Computed values

| Compound | Case | Functional | Result |
|---|---|---|---|
| Be-doped wurtzite ZnO with Be on 25% of cation sites | (0001) film, biaxial strain ε = +2%, one quasi-random cation arrangement in a Zn₃₆Be₁₂O₄₈ cell | r2SCAN+rVV10 | volume per cation 20.98 Å3; ratio of the c to the a lattice parameter 1.550; mean wurtzite u value 0.3889; mean in-plane stress (tensile positive) 5.1 GPa |
| polar orthorhombic (Pca21) HfO2 with Y on 6.25% of the cation sites and compensating vacancies on 1.56% of the O sites, with the dopants filling adjacent cation planes in turn, normal to the polar phase's b axis | stress-free, Hf30Y2O63 cell, uniform polarization reversal with oxygen crossing the cation planes, through Pbcm | r2SCAN+rVV10 | volume per cation at the transition state 32.69 Å3; calculated bandgap (at the transition state) 3.6 eV |
| In-doped wurtzite GaN with In on 33.3% of cation sites | Ga₃₂In₁₆N₄₈ SQS (one configuration), (0001) film strained biaxially by +1%, homogeneous +P to -P or reverse switching through the layered hexagonal structure | r2SCAN+rVV10 | volume per cation at the transition state 24.65 Å3; axial ratio c/a of the saddle-point configuration 1.544; calculated bandgap (at the transition state) 1.5 eV |
| polar orthorhombic (Pca21) Hf₀.₅Zr₀.₅O₂ with Mg on 3.12% of the cation sites and compensating vacancies on 1.56% of the O sites | on a (111) polar-phase template at -1% epitaxial strain, in its own energetically favored orientation, one Zr₁₆Hf₁₅MgO₆₃ quasirandom configuration | r2SCAN+rVV10 | volume per cation 33.16 Å3; mean in-plane stress (tensile positive) -3.5 GPa |